* sublimation 1/2 Y2(C2H12B2N)6(s) → YB6C6H36N3(g) (C2H12B2N has SMILES [BH3-][N+]([BH3-])(C)C), Pna2_1 molecular solid, Z = 4: r²SCAN-D4//rev-vdW-DF2 (remark: the same calculation in rev-vdW-DF2 missed its lab check on differences between like compounds) magnitude of the static lattice energy (vibrations neglected) 101.3 kJ mol⁻¹, approximate solid-to-gas enthalpy change at 298 K (static energy change − 2RT) 96.3 kJ mol⁻¹
* the sublimation Pt2(CO)2Cl4(s) → Pt2(CO)2Cl4(g), molecular crystal, space group P42/m, 2 formula units per primitive cell: r²SCAN-D4//rev-vdW-DF2 (remark: the same calculation in rev-vdW-DF2 missed its lab check on differences between like compounds) magnitude of the static lattice energy (vibrations neglected) 79.7 kJ mol⁻¹, enthalpy of sublimation at 298 K 74.9 kJ mol⁻¹, D4 dispersion correction to the static sublimation energy 59.1 kJ mol⁻¹
* solid Au(C12H27P)(C6H9) (C12H27P has SMILES CC(C)(C)P(C(C)(C)C)C(C)(C)C, C6H9 has SMILES [C-]#CC(C)(C)C), Pna2_1 molecular solid, Z = 4: r²SCAN-D4//rev-vdW-DF2 (remark: the same calculation in rev-vdW-DF2 missed its lab check on differences between like compounds) magnitude of the static lattice energy (vibrations neglected) 132.8 kJ mol⁻¹, enthalpy of sublimation at 298 K 129.5 kJ mol⁻¹, D4 dispersion correction to the static sublimation energy 82.9 kJ mol⁻¹
* solid Os(C5Me5)(C10H11) (C10H11 has SMILES [CH2-]C(C)=Cc1ccccc1), molecular crystal, space group P21/c, 4 formula units per primitive cell, hypothetical packing copied from the Ru analogue: PBE0-D4//rev-vdW-DF2 (remark: the same calculation in rev-vdW-DF2 missed its lab check on differences between like compounds) magnitude of the static lattice energy (vibrations neglected) 104.1 kJ mol⁻¹, approximate solid-to-gas enthalpy change at 298 K (static energy change − 2RT) 99.2 kJ mol⁻¹, D4 dispersion correction to the static sublimation energy 122.7 kJ mol⁻¹
* sublimation 1/2 Zn2(C17H32N3)2(Et)2(s) → ZnC19H37N3(g) (C17H32N3 has SMILES CCN(CC)C(=NC1CCCCC1)[N-]C1CCCCC1), molecular crystal, space group P-1: rev-vdW-DF2 (remark: this method missed its lab check on differences between like compounds; this functional's sublimation energies depend on the pseudopotentials) magnitude of the static lattice energy (vibrations neglected) 165.7 kJ mol⁻¹, enthalpy of sublimation at 298 K 162.5 kJ mol⁻¹
* solid Pt(C8H11O2)2 (C8H11O2 has SMILES CC(=O)C1=C([O-])CCCC1), molecular crystal, space group Pbca, 4 formula units per primitive cell, hypothetical packing copied from the Pd analogue: r²SCAN-D4//rev-vdW-DF2 (remark: the same calculation in rev-vdW-DF2 missed its lab check on differences between like compounds) magnitude of the static lattice energy (vibrations neglected) 156.9 kJ mol⁻¹, approximate solid-to-gas enthalpy change at 298 K (static energy change − 2RT) 152.0 kJ mol⁻¹, D4 dispersion correction to the static sublimation energy 92.4 kJ mol⁻¹
* sublimation 1/2 In2(dmae)2(Me)4(s) → InC6H16NO(g), molecular crystal, space group Pna21: r²SCAN-D4//rev-vdW-DF2 (remark: the same calculation in rev-vdW-DF2 missed its lab check on differences between like compounds) magnitude of the static lattice energy (vibrations neglected) 132.9 kJ mol⁻¹, enthalpy of sublimation at 298 K 127.6 kJ mol⁻¹
* solid Mn(C3HF4)(CO)5 (C3HF4 has SMILES FC(F)=[C-]C(F)F), molecular crystal, sp. gr. P21/c, Z(primitive) = 4: r²SCAN+rVV10//rev-vdW-DF2 (remark: the same calculation in rev-vdW-DF2 missed its lab check on differences between like compounds) magnitude of the static lattice energy (vibrations neglected) 98.8 kJ mol⁻¹, enthalpy of sublimation at 298 K 93.7 kJ mol⁻¹
* solid Fe(C6H4N)(C5H5) (C6H4N has SMILES [N-]=C=C1C=CC=C1), molecular crystal, space group P212121, 4 formula units per primitive cell: r²SCAN+rVV10//rev-vdW-DF2 (remark: the same calculation in rev-vdW-DF2 missed its lab check on differences between like compounds) magnitude of the static lattice energy (vibrations neglected) 106.4 kJ mol⁻¹, enthalpy of sublimation at 298 K 100.8 kJ mol⁻¹
* sublimation Al2(C5H10N)2(Me)4(s) → Al2(C5H10N)2(Me)4(g) (C5H10N has SMILES [NH-]C1CCCC1), molecular solid, space group P41212, 4 formula units in the primitive cell: rev-vdW-DF2 (remark: this method missed its lab check on differences between like compounds; this functional's sublimation energies depend on the pseudopotentials) magnitude of the static lattice energy (vibrations neglected) 126.6 kJ mol⁻¹, enthalpy of sublimation at 298 K 123.5 kJ mol⁻¹, energy cost of breaking up the lattice into free molecules without geometry relaxation 130.3 kJ mol⁻¹, energy change upon gas-phase geometry optimization of a molecule extracted from the crystal -3.7 kJ mol⁻¹
* sublimation of 2 HgI₂(s) to Hg₂I₄(g), layered P42/nmc structure, 8 f.u. per primitive cell: PBE0-D4//rev-vdW-DF2 (remark: the same calculation in rev-vdW-DF2 missed its lab check on differences between like compounds) magnitude of the static lattice energy (vibrations neglected) 170.9 kJ mol⁻¹, enthalpy of sublimation at 298 K 165.8 kJ mol⁻¹
* solid Gd(C2H12B2N)3(thf) (C2H12B2N has SMILES [BH3-][N+]([BH3-])(C)C), molecular crystal, space group Pca21, 8 formula units per primitive cell, an ordered model of a disordered crystal: r²SCAN+rVV10//rev-vdW-DF2 (remark: the same calculation in rev-vdW-DF2 missed its lab check on differences between like compounds) magnitude of the static lattice energy (vibrations neglected) 134.4 kJ mol⁻¹, approximate solid-to-gas enthalpy change at 298 K (static energy change − 2RT) 129.4 kJ mol⁻¹
* solid Sc(C11H20NO2)3 (C11H20NO2 has SMILES COCCN=C(C)C=C([O-])C(C)(C)C), molecular crystal, space group P-1, Z = 2 in the primitive cell, hypothetical structure based on the Er analogue: PBE0-D4//rev-vdW-DF2 (remark: the same calculation in rev-vdW-DF2 missed its lab check on differences between like compounds) magnitude of the static lattice energy (vibrations neglected) 142.0 kJ mol⁻¹, approximate solid-to-gas enthalpy change at 298 K (static energy change − 2RT) 137.0 kJ mol⁻¹, D4 dispersion correction to the static sublimation energy 189.7 kJ mol⁻¹
* sublimation 1/2 Zn2(C6H14O2PSe2)4(s) → ZnC12H28O4P2Se4(g) (C6H14O2PSe2 has SMILES CC(C)OP(=[Se])([Se-])OC(C)C), molecular crystal, sp. gr. C2/c, Z(primitive) = 2: r²SCAN-D4//rev-vdW-DF2 (remark: the same calculation in rev-vdW-DF2 missed its lab check on differences between like compounds) magnitude of the static lattice energy (vibrations neglected) 134.6 kJ mol⁻¹, approximate solid-to-gas enthalpy change at 298 K (static energy change − 2RT) 129.6 kJ mol⁻¹
* solid Al(acac)3, molecular crystal, space group P21/c, 12 formula units per primitive cell: r²SCAN-D4//rev-vdW-DF2 (remark: the same calculation in rev-vdW-DF2 missed its lab check on differences between like compounds) magnitude of the static lattice energy (vibrations neglected) 132.0 kJ mol⁻¹, approximate solid-to-gas enthalpy change at 298 K (static energy change − 2RT) 127.1 kJ mol⁻¹, D4 dispersion correction to the static sublimation energy 80.1 kJ mol⁻¹
* solid Hf(C14H25N2)2(NMe2)2 (C14H25N2 has SMILES CC(=NC1CCCCC1)[N-]C1CCCCC1), molecular crystal, space group P21/c, Z = 4 in the primitive cell, hypothetical structure based on the Zr analogue: r²SCAN-D4//rev-vdW-DF2 (remark: the same calculation in rev-vdW-DF2 missed its lab check on differences between like compounds) magnitude of the static lattice energy (vibrations neglected) 155.2 kJ mol⁻¹, approximate solid-to-gas enthalpy change at 298 K (static energy change − 2RT) 150.2 kJ mol⁻¹, D4 dispersion correction to the static sublimation energy 115.7 kJ mol⁻¹